TlFeO(CO3) (Pca21); r2SCAN+U; density 5.53 g/cm³; energy above competing phases 42 meV/atom